cubic MgAuIn (F-43m) was studied in SOGGA, where its Debye characteristic temperature from elastic data equals 193.7 K. cubic Ta3Ir (Pm-3n) was studied in r2SCAN, where its ρ(300 K) equals 17.4 μΩ·cm. cubic ordered GaSb0.75P0.25 (P-43m) was studied in WC, where its electronic DOS in a window of about ±0.2 eV centered on the Fermi energy equals 0.038 states/eV per atom. monoclinic Sn2HfGeAs4 (Cm) was studied in HSE06, where its formation energy per atom equals -0.04 eV per atom. Within WC, Ca2GeSe3 (P-3m1) is found to have a formation energy per atom of -1.41 eV per atom. tetragonal Pt2Cu2Al (I4/mmm) was studied in PBEsol, where its bulk modulus B equals 203 GPa. hexagonal BaLiSn (P63/mmc) was studied in HSEsol+SOC, where its cell volume per atom equals 31.7 Å³ per atom. Ag3NbS2TeSe (Cm) (+1% biaxial strain in the (001) plane) was studied in r2SCAN, where its ΔE vs. the undeformed cell equals 1.013 meV per atom and its mean in-plane stress σ_∥ (positive = tensile) equals 0.534 GPa. monoclinic aluminum orthovanadate (P2/c) was studied in r2SCAN, where its electron effective mass m* equals 2.01 m0. Within PET-OMat-S (machine-learned potential), stannite Ag2ZnGeSe4 is found to have a formation energy per atom of -0.31 eV per atom. trigonal Ga2AlAs3 (P3m1) (at a pressure of 1 GPa) was studied in r2SCAN, where its wavenumber of the lowest-lying optical phonon at the Brillouin zone centre (negative if imaginary) equals 62.86 1/cm, its average lattice thermal conductivity at 300 K equals 40.09 W/m-K, its lattice contribution to the thermal conductivity normal to the c axis at 300 K equals 43.56 W/m-K and its directionally averaged lattice thermal conductivity at 300 K without isotope scattering equals 40.76 W/m-K. Within PBEsol, L12 Mg3In (Pm-3m) is found to have a cell volume per atom of 22.1 Å³ per atom. Within r2SCAN, orthorhombic Nb11Ru (Immm) is found to have a unit-cell edge length a of 4.677 angstrom, a b-axis lattice constant of 6.561 angstrom, a c-axis length of 13.72 angstrom, a volumetric mass density of 8.856 g/cc and a mean nearest-neighbour distance of 2.788 angstrom. rhombohedral In4Al3P4Sb3 (R3m) was studied in r2SCAN, where its wavenumber of the lowest-lying optical phonon at the Brillouin zone centre (negative if imaginary) equals 27.37 1/cm, its average lattice thermal conductivity at 300 K equals 13.72 W/m-K, its lattice contribution to the thermal conductivity normal to the c axis at 300 K equals 16.38 W/m-K and its directionally averaged lattice thermal conductivity at 300 K without isotope scattering equals 13.82 W/m-K. CsKIn2Pb2 (P4mm) was studied in AM05 (remark: doubtful), where its electronic DOS in a window of about ±0.2 eV centered on the Fermi energy equals 0.161 states/eV per atom. hexagonal Zr4InO2S (P-6m2) was studied in r2SCAN+D3(BJ)-ATM, where its formation energy per atom equals -1.83 eV per atom.